Computed values

At the HISS level, monoclinic TaZrS4 (No. 8) shows a calculated band gap Eg of 0.0 eV.